Calculated properties

When COOH on ruthenium(10-15) with a Me-amd precoverage of 2.4 per nm² (1.69 nm² cell, Me-amd: N,N'-dimethylacetamidinate) is calculated with rev-vdW-DF2, the nearest surface Ru distance from adsorbate O is 2.18 Å, the nearest surface Ru distance from adsorbate C is 2.02 Å, the maximum O-C bond length within the adsorbate is 1.35 Å and the length of the O–H bond in the adsorbed state is 0.99 Å.